First-principles data

A top Mg atom (originally bonded to 5 Cl) carrying 1 dmae (the surface has 1 Cl fewer; dmae = 2-dimethylaminoethoxide) on MgCl2(10-14) (1.56 nm² cell) was studied in r2SCAN+rVV10, where its Bader charge on Mg equals 1.74 e, its total ligand charge by Bader partitioning equals -0.88 e, its Δz of the Mg atom (positive outward) equals 0.28 Å, its bond length from the Mg atom to its nearest bonded surface atom equals 2.43 Å and its number of remaining Mg–surface bonds equals 4.

cleavage of SiH₂Cl₂* into SiHCl₂* + H* on a NiSi₂(111) slab terminated by Si and pre-covered by 5.2 CH₂CHCH₂ per nm² (1.15 nm² cell) was studied in harmonic transition-state theory on rev-vdW-DF2 (remark: this method missed its lab check on clean surfaces' barriers; the layer has a lower arrangement that the search missed; the barrier may be too high, as the path starts above the reactants' lowest state; the surface itself rearranges; the layer rearranges into a higher form than its reference, and a lower one may exist; the search may have missed a lower arrangement of the layer), where its log10(s_r) at 300 °C, with s_r the reactive sticking coefficient without blocking by the layer equals -16.3.

Within HSE06+rVV10 on r2SCAN+rVV10 geometries, one Li atom on free-standing monolayer h-BN with a single B vacancy, at 4% biaxial tension (remark: the same calculation in r2SCAN+rVV10 missed its lab check) is found to have an adsorption energy at the most stable site, relative to the isolated atom (positive = bound) of 4.84 eV, an E_TS − E_free atom for penetration through the sheet of -3.90 eV, a ΔE_min (ref. adatom on pristine sheet) of -4.69 eV and an E_TS for penetration vs. adatom on the pristine sheet of -3.76 eV.

2H-MoS2 (P63/mmc) with Zr on 4.17% of the Mo sites (7.7×10²⁰ cm⁻³) (bulk layered crystal, periodic array of neutral dopants, at the undoped r2SCAN+rVV10 lattice, no spin-orbit coupling) was studied in LAK on r2SCAN+rVV10 geometries (remark: not checked against measurements; its carriers just fill a band of the ordered array, and might be free in a random alloy), where its calculated E_g(doped) − E_g(undoped), taken between host-like band edges equals -0.088 eV.

Within r2SCAN+rVV10, a gain peak (mostly the umbrella of CH3 bonded to C) in the infrared difference spectrum (after less before, reacting groups only, field normal to the surface, 20 cm-1 line width) of the step O-HfCl3* + iPrOH → O-HfCl2(OiPr)* + HCl (earlier: HfCl4 binds at O-H and loses Cl as HCl) on hydroxylated α-cristobalite SiO₂(101) (single silanols, 4.9 OH/nm²) (1.6 nm² cell) (remark: such values missed their lab check in r2SCAN+rVV10; the product may have lower forms) is found to have a vibrational frequency in the harmonic approximation of 1381 cm^-1.

Within DFT-PBEsol, antisite disorder in CoSi2 (Fm-3m) (long-range order parameter 0.89, where 1 is ordered and 0 random, begun with parallel moments) is found to have an estimated relative weight of Co states in the Fermi-level PDOS of 80 % and an estimated relative weight of Si states in the Fermi-level PDOS of 20 %.

Within HSE06 on r2SCAN geometries, an O atom (bonded to 2 In and 2 Zn at 1.93 to 2.26 Å) in amorphous oxide with a metal composition of In:Ga:Zn = 5:1:3 (defect-free, quenched sample 5) (remark: such values missed their lab check; a learned potential made the glass) is found to have a ¹⁷O quadrupolar coupling constant C_Q of 2.76 MHz.

Within RPBE//rev-vdW-DF2, H loss from adsorbed CH₃CH(CH₃)OH to give CH₃CH(CH₃)O* and H* on Rh(111) after preadsorption of 1.9 C5H5 per nm² (1.57 nm² cell) (remark: the reactant is unbound in this method, so this means little) is found to have an energy barrier for the surface reaction from the adsorbed initial state of 0.88 eV.

Within hybrid DFT (HSE06), a Ge-on-P substitution in 3C-gallium phosphide (charge 0, spin 1/2, about C1 symmetry, nucleus: P with 4 Ga at 2.36 to 2.38 Å, 3.89 Å from the atom with the most spin) (remark: sensitive to the k-mesh) is found to have a spin density integrated over the atom's Voronoi cell of 0.056 electrons, a local s-channel spin population (PAW-sphere projection) of 0.002 electrons, a p-projected spin magnetization within the atom's PAW sphere of 0.033 electrons and an atomic d spin population ρ_d (PAW sphere) of 0.001 electrons.

The reaction NH2* + H* → NH* + H2(g) (elimination from an adsorbed fragment; the group's H leaves with the other site's H) at two bonded surface atoms (Al-NH2 and N-H) on AlN (101̄0) surface, otherwise clean (1.23 nm² cell) was studied in r2SCAN+rVV10 (remark: not checked against measurements; a structure isn't fully relaxed; the surface rearranged as it relaxed), where its reaction barrier referenced to the starting point of the path equals 5.56 eV.

CH₃CH₂OH* → CH₃CHOH* + H* on Ir(111) precovered with 2.9 CH₂CHCH₂/nm² (1.03 nm² cell) was studied in harmonic transition-state theory on RPBE//rev-vdW-DF2 (remark: the reactant is unbound in this method, so this means little), where its 200 °C forward rate constant, log10(k/s⁻¹) equals -1.9, its 300 °C forward rate constant, log10(k/s⁻¹) equals 0.5 and its 400 °C forward rate constant, log10(k/s⁻¹) equals 2.2.

a 6-layer stack of BN in Ab Bc Ca Ab Ca Ab stacking (sites lettered from the bottom, anions in capitals) was studied in HSE06 on r2SCAN+rVV10 geometries (remark: not checked against measurements), where its E_v(K) vs. top-surface vacuum level equals -6.279 eV, its projected weight of the highest-energy valence band state on layer 1 from the bottom equals 100 %, its projected weight of the highest-energy valence band state on layer 2 from the bottom equals 0.00 %, its projected weight of the highest-energy valence band state on layer 3 from the bottom equals 0.00 %, its projected weight of the highest-energy valence band state on layer 4 from the bottom equals 0.00 % and its projected weight of the highest-energy valence band state on layer 5 from the bottom equals 0.00 %.

the reactant complex of the gas-phase ligand exchange Pt(MeCp)(CH3)3 + Al(C2H5)3 → Pt(C2H5)(MeCp)(CH3)2 + Al(C2H5)2(CH3) (singlet) was studied in ωB97X-D3(BJ), where its S − ΣS(free reactants) at 298 K, 1 bar equals -213.6 J/(mol K) and its Hirshfeld group charge Q of the atoms originating from the first reactant equals 0.20 e.

Within hybrid DFT (HSE06), Ag on Ti's site in tetragonal SrTiO3 (I4/mcm) (net spin 1 μB at charge 0 and 2 μB at charge -1) (remark: one charge is never the lowest (negative U); depends on the cell's size; may include a distortion of the host itself) is found to have a transition level ε(0/-) measured from the VBM of 0.93 eV and a transition level ε(0/-) measured down from the CBM of 2.43 eV.

An ordered monolayer of the carboxylic acid C13H10O2 (R-COOH → RCOO* + H*, R = biphenyl-4-yl, H* on a surface anion) on clean wz-ZnO(101̄0) surface (2.98 molecules per nm², 1 per cell) was studied in optB88-vdW on rev-vdW-DF2 geometries (remark: not checked against measurements), where its grafting energy per molecule from the vapour onto the ungrafted surface (favourable when negative) equals -3.38 eV.

Within DFT-PBEsol, P42/nmc-phase HfO₂ with 3.12% La and 3.12% Y cation substitution, compensated by vacancies on 1.56% of the O sites (stress-free, one quasi-random Hf30LaYO63 cell) (remark: not checked against measurements; the tetragonal cell is distorted, and is tetragonal only on average) is found to have a shortest lattice parameter of the pseudocubic cell of 5.088 Å, an intermediate pseudocubic lattice constant of 5.089 Å and a maximum pseudocubic lattice parameter of 5.163 Å.

The band of the O-H stretch of weakly hydrogen-bonded OH bonded to two Hf (the higher in wavenumber of 2 such; one mode per cell) at the reacting site before the step O-HfCl3* + H2O → O-HfCl2(OH)* + HCl (earlier: HfCl4 binds at O-H and loses Cl as HCl) on amorphous HfO₂ with 6.7 OH/nm² (1.2 nm² cell) was studied in DFT-PBEsol (remark: one small patch, and a learned potential made the glass), where its ⟨d⟩ of the stretching bonds equals 0.976 Å.

The band of the antisymmetric deformation of CH3 bonded to N (4 modes per cell) at the reacting site before the step SiMe3* → SiMe2* + Me* (earlier: SiMe3(NMe2) dissociates at its bond to NMe2) on uncovered (111) face of aluminum (1.1 nm² cell) was studied in r2SCAN+rVV10 (remark: not checked against measurements), where its absolute IR intensity A per cell (E-field perpendicular to the surface) equals 5.0 km/mol.

Al on Zn's site next to a vacancy of Ga in InGaZnO4 (P2/m) (with its cations ordered, net spin 1 μB at charge -1 and 0 μB at charge -2) was studied in DFT (r2SCAN) (remark: one charge is never the lowest (negative U); the same atoms are lower as another defect; from an extrapolated curve; such barriers missed their lab check, and real ones can be far lower), where its classical hole capture barrier at charge -2 from the configuration coordinate diagram equals 0.04 eV.

The reaction Si-Si + CH3OH → Si-OCH3 + H-Si of one molecule with one Si-Si bond in amorphous H₁₂Si₁₀₈ (a-Si:H, 10 at.% H) (at one 2.29 Å bond picked as typical, with the attacked Si bonded to 2 H and 2 Si, and the leaving Si to 4 Si at angles of 101°, 103° and 132° to the bond) was studied in transition-state theory on r2SCAN+rVV10 (remark: not checked against measurements; a learned potential made the glass; other bonds change too; the highest of 2 saddles; the attacked bond doesn't fully break; a higher saddle may lie on the way; no tunnelling or back reaction), where its log10 prefactor (s⁻¹, incl. ZPE term, 25 °C) equals 15.9, its decadic logarithm of the rate coefficient in s⁻¹ for a molecule in the site neighbouring the bond at 400 °C equals 1.4, its log10 prefactor (s⁻¹, incl. ZPE term, 400 °C) equals 14.3, its decadic logarithm of the rate coefficient in s⁻¹ for a molecule in the site neighbouring the bond at 900 °C equals 6.4 and its log10 prefactor (s⁻¹, incl. ZPE term, 900 °C) equals 13.9.

A Ga atom (neighbours O at 1.80, 1.82, 1.90 and 1.99 Å; nearest metal Ga at 2.97 Å; 2.1 Å from the defect) at an O vacancy (charge +2; the missing O was bonded to 1 In and 2 Ga; nearest metals Ga at 2.1 Å, Ga at 2.2 Å, In at 2.9 Å, In at 3.3 Å and Ga at 3.4 Å) in amorphous In-Ga-O with In:Ga = 1:2 was studied in HSE06 on r2SCAN geometries (remark: such values missed their lab check; a learned potential made the glass; the sign means little, as η is near 1), where its nuclear quadrupole coupling constant C_Q of ⁷¹Ga equals -30.2 MHz and its quadrupolar asymmetry equals 0.89.

An In atom (with a share of the trapped electrons; neighbours O at 2.15, 2.18 and 2.33 Å; nearest metal In at 3.02 Å; 4.11 Å from the defect) at an O vacancy holding one H (charge -1; as H on metal; the missing O was bonded to 1 In, 1 Ga and 2 Zn; nearest metals Ga at 1.8 Å, Zn at 2.1 Å, In at 2.4 Å, Zn at 2.7 Å and Ga at 3.2 Å) in amorphous oxide with a metal composition of In:Ga:Zn = 3:2:1 was studied in LAK on r2SCAN geometries (remark: such values missed their lab check, which had only other elements; a learned potential made the glass; it may ionize in a larger cell; metals trap two of the electrons, and in HSE06 such forms are almost never as stable as charge +1; the sign means little, as η is near 1), where its ¹¹⁵In quadrupolar coupling constant C_Q equals 221 MHz and its quadrupolar asymmetry equals 0.90.

Within RPBE ΔSCF on r2SCAN+rVV10 geometries, a C atom (bonded to 3 H and C; one of 2 alike) of intact adsorbed acetone on uncovered (0001) face of cobalt (coverage 1.19 per nm²) (remark: not checked against measurements) is found to have a core-level C 1s binding-energy shift (relative to C bonded to 3 H and C in gaseous acetone, after adding the adsorbate-free surface's work function) of -1.78 eV.

Within optB86b-vdW on r2SCAN geometries, K migration by the vacancy mechanism in TiC (Fm-3m) (on Ti's site, paired with a vacancy of Ti) (remark: not checked against measurements; an upper bound; a lower path may be missing; activation energies built on it missed their lab check) is found to have a 3D migration barrier of 5.01 eV and an energy of the highest solute–vacancy exchange transition state above the lowest-energy solute–vacancy pair of 1.30 eV.

Within DFT (r2SCAN), an O atom (bonded to 1 In and 3 Zn at 1.93 to 2.18 Å) in amorphous oxide with a metal composition of In:Ga:Zn = 1:1:4 (defect-free, quenched sample 5) (remark: such values missed their lab check; a learned potential made the glass) is found to have a ¹⁷O quadrupolar coupling constant C_Q of -3.96 MHz and a quadrupolar asymmetry of 0.40.

gaseous CoCp(chd)⁺ (doublet, cation of: (1,3-cyclohexadiene)(cyclopentadienyl)cobalt) was studied in ωB97X-D3(BJ), where its Hirshfeld atomic charge of Co equals 0.21 e, its Hirshfeld charge of the cyclopentadienyl ligand equals 0.29 e, its Hirshfeld charge on the 1,3-cyclohexadiene ligand equals 0.51 e, its Hirshfeld spin population on the Co atom equals 0.92, its Hirshfeld ρ_spin(Cp) equals 0.03 and its Hirshfeld spin population on the 1,3-cyclohexadiene ligand equals 0.05.

An O atom (neighbours Ga at 1.85 Å (which has 4 O), Zn at 2.07 Å (5 O), In at 2.12 Å (4 O); 3.01 Å from the defect) at an O vacancy (charge 0; the missing O was bonded to 3 In and 1 Ga; nearest metals Ga at 1.7 Å, In at 1.9 Å, In at 2.4 Å, In at 2.9 Å and In at 3.5 Å) in amorphous In-Ga-Zn oxide (In:Ga:Zn = 10:1:1) (1 eV broadening, energy scale calibrated to ZnO's measured peak) was studied in LAK with a full core hole on r2SCAN geometries (remark: such values missed their lab check; a learned potential made the glass), where its E_onset (O K-edge, σ = 0.25 Mb) equals 531.46 eV, its center of gravity of the O K-edge absorption from 528 to 548 eV equals 538.43 eV, its O K-edge XANES peak energy (peak 1 of 4) equals 533.1 eV, its position of the 2nd of 4 oxygen K-edge absorption peaks equals 534.8 eV, its photon energy at the 3rd of 4 O K-edge absorption maxima equals 537.1 eV and its E_peak (O K-edge XAS, peak 4 of 4) equals 545.0 eV.

The Be–F complex (Be_Ga–Fᵢ) in wurtzite gallium nitride (charge -1, spin 1/2, about Cs symmetry, nucleus: Ga with 4 N at 1.96 to 1.97 Å, 2.46 Å from the atom with the most spin) was studied in r2SCAN on HSE06 geometries, where its nuclear quadrupole coupling constant (NQCC) of gallium-69 equals 5.53 MHz and its spin density integrated over the atom's Voronoi cell equals 0.002 electrons.

Within DFT (r2SCAN), an In atom (bonded to 5 O; to 6 O without the defect; 2.38 Å from the defect) at an O vacancy holding two H (charge +2; as one H on metal and a hydroxyl; the missing O was bonded to 1 In, 1 Ga and 2 Zn; nearest metals Zn at 1.9 Å, Zn at 2.0 Å, Ga at 2.2 Å, In at 2.4 Å and Ga at 3.5 Å) in amorphous oxide with a metal composition of In:Ga:Zn = 1:4:1 (remark: not checked against measurements; a learned potential made the glass; the structure isn't a minimum in HSE06; without the cell's charged background, about 0.2 eV higher per unit of positive charge; with the core hole its sign may differ) is found to have an initial-state indium 1s core-electron binding energy minus its mean value in the film without defects of 0.28 eV and a ΔE_B(In 1s, initial state) with respect to the same site in the defect-free cell of 0.14 eV.

Within ωB97M-V/SMD//B3LYP-D4, SiF₃-NHCH₃ in an aqueous medium (before any attack on the bond shown by the dash) is found to have a Wiberg bond index of the Si–N bond to the leaving group of 0.89, a partial charge on the central Si from IAO population analysis of 2.08 e, an IAO-derived partial atomic charge on the N being displaced of -0.91 e, an E(HOMO) of -9.917 eV and a LUMO energy level (E_LUMO, potentially a diffuse state) of 0.813 eV.

A Zn atom (bonded to 4 O and 1 H; to 5 O without the defect; 2.22 Å from the defect) at an O vacancy holding one H (charge +1; as H on metal; the missing O was bonded to 2 In and 2 Zn; nearest metals In at 1.8 Å, In at 2.1 Å, Zn at 2.4 Å, Zn at 2.7 Å and Zn at 2.9 Å) in amorphous In-Ga-Zn oxide (In:Ga:Zn = 5:1:6) was studied in DFT (r2SCAN) (remark: such values missed their lab check; a learned potential made the glass; includes a lasting rearrangement of the glass), where its C_Q(⁶⁷Zn) equals 18.8 MHz and its quadrupolar asymmetry equals 0.84.

gaseous Ni(OOH)Cp was studied in r2SCAN-D4//ωB97X-D3(BJ) (remark: the singlet is spin-contaminated, so the true gap may be twice this), where its singlet–triplet splitting E(S) − E(T) equals 21.1 kJ mol⁻¹.